Computed values

5-coordinated surface site of CrF3 (01-12), reaction Cr* + 3 F* + 2 Al(CH3)3(g) → Cr vacancy + CrF(CH3)2(g) + 2 AlF(CH3)2(g) at a top Cr atom (originally bonded to 5 F), 1.27 nm² cell
functional: rev-vdW-DF2//r2SCAN+rVV10
remark: r2SCAN+rVV10 missed its lab check on which materials etch; includes a rearrangement of the surface; its electronic state is in doubt
ΔE_rxn per atom removed (overall reaction): 3.75 eV

α-phase AlF3(11-20), reaction Al* + 3 F* + 2 HI(g) → Al vacancy + AlFI2(g) + 2 HF(g) at a top Al atom (originally bonded to 5 F), 1.39 nm² cell
functional: rev-vdW-DF2//r2SCAN+rVV10
remark: r2SCAN+rVV10 missed its lab check on which materials etch
ΔE_rxn per atom removed (overall reaction): 4.21 eV

fluorinated m-HfO2(-111), F areal density 18.3 × 10¹⁴ cm⁻², reaction Hf* + 4 F* + 2 HBr(g) → Hf vacancy + HfF2Br2(g) + 2 HF(g) at a top Hf atom (originally bonded to 6 F; already out on the surface, 6.3 Å from its lattice site), in a rebuilt form of the surface, 1.31 nm² cell
functional: RPBE//r2SCAN+rVV10
remark: r2SCAN+rVV10 missed its lab check on which materials etch; the surface has many rebuilt forms, and lower ones may exist; the surface is metastable, as it has a lower form
ΔE_rxn per atom removed (overall reaction): 1.35 eV

bulk GeO2 (P42/mnm), etch reaction GeO2(s) + 4 HCOOH(g) → Ge(HCOO)4(g) + 2 H2O(g)
functional: r2SCAN+rVV10
ΔE_rxn per atom removed (overall reaction): 0.95 eV

bare β-Ga2O3(010), reaction Ga* + 3 iPrOH(g) → Ga vacancy holding 3 H + Ga(OiPr)3(g) at a top Ga atom (originally bonded to 3 O), 1.37 nm² cell
functional: RPBE//r2SCAN+rVV10
remark: r2SCAN+rVV10 missed its lab check on which materials etch; the surface is metastable, as it has a lower form
ΔE_rxn per atom removed (overall reaction): -1.87 eV

bulk SrF2 (Fm-3m), etch reaction SrF2(s) + PMe3(g) → SrF2(PMe3)(g)
functional: RPBE//r2SCAN+rVV10
remark: only r2SCAN+rVV10 has a lab check's verdict
ΔE_rxn per atom removed (overall reaction): 2.77 eV

bulk crystalline CuCl2 (C2/m), etch reaction CuCl2(s) + 2 H(Me2amd)(g) → Cu(Me2amd)2(g) + 2 HCl(g) (Me2amd = N,N'-dimethylacetamidinate)
functional: HSE06-D3(BJ)//r2SCAN+rVV10
remark: only r2SCAN+rVV10 has a lab check's verdict
ΔE_rxn per atom removed (overall reaction): 2.64 eV

bulk crystalline LaCl3 (P63/m), etch reaction LaCl3(s) + 2 CH3SH(g) → LaCl(SCH3)2(g) + 2 HCl(g)
functional: HSE06-D3(BJ)//r2SCAN+rVV10
remark: only r2SCAN+rVV10 has a lab check's verdict
ΔE_rxn per atom removed (overall reaction): 5.31 eV

chlorinated monoclinic HfO2(-111), with 9.2 Cl per nm², reaction Hf* + 4 Cl* + CNCH3(g) → Hf vacancy + HfCl4(CNCH3)(g) at a top Hf atom (originally bonded to 4 O and 3 Cl), 1.31 nm² cell
functional: HSE06-D3(BJ)//r2SCAN+rVV10
remark: not checked against measurements; includes the strain of a crowded layer; may include a rearrangement of the surface
ΔE_rxn per atom removed (overall reaction): 1.04 eV

bare NiO(100) surface, reaction Ni* + 2 HCl(g) + NH3(g) → Ni vacancy holding 2 H + NiCl2(NH3)(g) at a top Ni atom (originally bonded to 5 O), 1.38 nm² cell
functional: r2SCAN+rVV10
remark: not checked against measurements
ΔE_rxn per atom removed (overall reaction): -0.63 eV

GaF3(01-12) at its sixfold site, reaction Ga* + 3 F* + C2H6(g) → Ga vacancy + GaF2(C2H5)(g) + HF(g) at a top Ga atom (originally bonded to 6 F), 2.01 nm² cell
functional: rev-vdW-DF2//r2SCAN+rVV10
remark: r2SCAN+rVV10 missed its lab check on which materials etch
ΔE_rxn per atom removed (overall reaction): 4.12 eV

(110) facet of CuBr, reaction Cu* + Br* + 2 PMe3(g) → Cu vacancy + CuBr(PMe3)2(g) at a top Cu atom (originally bonded to 3 Br), 1.78 nm² cell
functional: rev-vdW-DF2//r2SCAN+rVV10
remark: not checked against measurements; the whole slab distorted, so it may not be the real surface
ΔE_rxn per atom removed (overall reaction): -0.65 eV

bulk crystalline MnCl2 (R-3m), etch reaction MnCl2(s) + HNMe2(g) → MnCl(NMe2)(g) + HCl(g)
functional: rev-vdW-DF2//r2SCAN+rVV10
remark: only r2SCAN+rVV10 has a lab check's verdict
ΔE_rxn per atom removed (overall reaction): 3.03 eV

(001) facet of SnF4, reaction Sn* + 4 F* + SiBr4(g) → Sn vacancy + SnF3Br(g) + SiFBr3(g) at a top Sn atom (originally bonded to 6 F), 1.65 nm² cell
functional: ωB97M-V//r2SCAN+rVV10
remark: r2SCAN+rVV10 missed its lab check on which materials etch
ΔE_rxn per atom removed (overall reaction): 3.13 eV

(10-14) CoCl2 with one additional CoCl2 unit, reaction Co* + 2 Cl* + 2 HBr(g) → CoBr2(g) + 2 HCl(g) at the added Co atom (originally bonded to 4 Cl), 1.49 nm² cell
functional: HSE06-D3(BJ)//r2SCAN+rVV10
remark: r2SCAN+rVV10 missed its lab check on which materials etch
ΔE_rxn per atom removed (overall reaction): 1.13 eV

bulk La2O3 (P-3m1), etch reaction 1/2 La2O3(s) + 3 HCl(g) + 2 CO(g) → LaCl3(CO)2(g) + 1.5 H2O(g)
functional: r2SCAN+rVV10
remark: the last uptake includes an O atom's return to its site
ΔE_rxn per atom removed (overall reaction): -0.42 eV

fluorinated anatase TiO2(101) surface bearing 10.3 F per nm², reaction Ti* + 4 F* + SiH4(g) → Ti vacancy + TiHF3(g) + SiH3F(g) at a top Ti atom (originally bonded to 4 O and 2 F), 1.16 nm² cell
functional: rev-vdW-DF2//r2SCAN+rVV10
remark: r2SCAN+rVV10 missed its lab check on which materials etch
ΔE_rxn per atom removed (overall reaction): 3.77 eV

β-ZrF4(100), reaction Zr* + 4 F* + 2 CF3COOH(g) → Zr vacancy + ZrF2(CF3COO)2(g) + 2 HF(g) at a top Zr atom (originally bonded to 6 F), 1.54 nm² cell
functional: rev-vdW-DF2//r2SCAN+rVV10
remark: r2SCAN+rVV10 missed its lab check on which materials etch
ΔE_rxn per atom removed (overall reaction): 3.13 eV

amorphous ZrF4 (a-ZrF4), reaction Zr* + 4 F* + 2 SiH4(g) → Zr vacancy + ZrH2F2(g) + 2 SiH3F(g) at a top Zr atom (originally bonded to 6 F), 1.39 nm² cell
functional: r2SCAN+rVV10
remark: this method missed its lab check on which materials etch; one site of one small amorphous model
ΔE_rxn per atom removed (overall reaction): 5.29 eV

fluorinated rutile SnO2(110), with 9.3 F per nm², reaction Sn* + 4 F* + TMEDA(g) → Sn vacancy + SnF4(TMEDA)(g) (TMEDA = tetramethylethylenediamine) at a top Sn atom (originally bonded to 5 O and 1 F), 1.29 nm² cell
functional: ωB97M-V//r2SCAN+rVV10
remark: not checked against measurements; sensitive to the slab's thickness
ΔE_rxn per atom removed (overall reaction): 3.38 eV

bulk crystalline FeF3 (R-3c), etch reaction FeF3(s) + Hacac(g) → FeF2(acac)(g) + HF(g)
functional: rev-vdW-DF2//r2SCAN+rVV10
remark: only r2SCAN+rVV10 has a lab check's verdict
ΔE_rxn per atom removed (overall reaction): 1.37 eV

F-covered bixbyite Y2O3(111) with 3.1 F atoms per nm², reaction Y* + 3 F* + Ga(NMe2)3(g) → Y vacancy + YF2(NMe2)(g) + GaF(NMe2)2(g) at a top Y atom (originally bonded to 3 O and 3 F), 1.94 nm² cell
functional: r2SCAN+rVV10
remark: this method missed its lab check on which materials etch
ΔE_rxn per atom removed (overall reaction): 9.39 eV

bulk NiF2 (P42/mnm), etch reaction NiF2(s) + TMEDA(g) → NiF2(TMEDA)(g) (TMEDA = tetramethylethylenediamine)
functional: rev-vdW-DF2//r2SCAN+rVV10
remark: only r2SCAN+rVV10 has a lab check's verdict; another spin state is close in energy
ΔE_rxn per atom removed (overall reaction): 0.60 eV

bulk crystalline PdCl2 (Pnnm), etch reaction PdCl2(s) + C2H6(g) → PdCl(C2H5)(g) + HCl(g)
functional: RPBE//r2SCAN+rVV10
remark: only r2SCAN+rVV10 has a lab check's verdict
ΔE_rxn per atom removed (overall reaction): 1.53 eV